Task: estimate the MACE-MPA-0 (machine-learned potential) result for a 2D sheet of TiS$_{2}$ in P$\bar{3}$m1 (1-layer-thick film) (remark: doubtful: it includes the strain energy of another functional's geometry).
Answer: enthalpy of formation -1.28 eV/atom

Q: What does r²SCAN+D3(BJ) give for a Hg-on-Ga substitution (site 5 of 5) in In$_{2}$Ga$_{5}$AlSe$_{8}$ in P3m1 (1 out of 20) (remark: doubtful: the moment doesn't fit the electron count, so bands are partly filled on this k-mesh)?
A: The calculated largest eigenvalue gap in the neighborhood of the Fermi level is 0.770 eV and the calculated highest occupied to lowest unoccupied eigenvalue gap is 0.000 eV.

Q: What does EAM (force field) give for a (0001)-oriented dhcp Al surface (film thickness 16.2 Å)?
A: The surface formation energy is 0.85 J m-2.
Experimentally, Al (Fm-3m) has a mean surface energy of 0.98 J/m².

Task: estimate the rSCAN result for a (110)-oriented chalcopyrite ZnSnAs$_{2}$ surface (film thickness 4.1 Å).
Answer: calculated band-gap energy 1.09 eV
Measurements on bulk ZnSnAs2 (I-42d) find a band gap of 0.7 eV.

Q: What does r²SCAN+rVV10 give for a Zn-on-Ni substitution in LaNiSi in I4$_{1}$md (at a (001) biaxial strain of -1.5% (ordered structure's axes), site fraction 1/10)?
A: The DOS near E$_{F}$ (about ±0.4 eV) is 0.703 states/eV per atom.

Task: estimate the PBEsol result for the (001) surface of Ta3Ge4Si2 in C2 (13.4 Å film).
Answer: work function 4.37 eV

Q: What does LDA give for a (11$\bar{2}$0)-oriented AlNbN$_{2}$ surface in R$\bar{3}$m (film thickness 7.2 Å)?
A: The work function is 3.94 eV.

Q: What does PBE give for a (010)-oriented TiNbSi$_{2}$ surface in Immm (film thickness 6.8 Å)?
A: The mean NN distance is 2.588 Å, the film thickness (nucleus to nucleus) is 4.382 Å and the minimum interatomic distance is 2.554 Å.

Q: What does PBE give for VSiGe in F222?
A: The DOS near E$_{F}$ (about ±0.4 eV) is 0.547 states/eV per atom.

Q: What does LDA give for an As-on-C substitution (5-fold site) in rhombohedral Al$_{4}$C$_{3}$ in R$\bar{3}$m (+1.5% biaxial strain in the (0001) plane, 1/12 doping) (remark: doubtful: it includes the strain energy of another functional's geometry)?
A: The energy of substitution is 2.32 eV.

Task: estimate the r²SCAN+D3(BJ) result for As substituting for S (next to 3 Sn) in TiSnS2Te2 in P3m1 (1 in 8).
Answer: energy of substitution 0.99 eV

Q: What does PBEsol give for RuCoNi in P2$_{1}$/m?
A: The mean atomic volume is 11.4 Å³ per atom.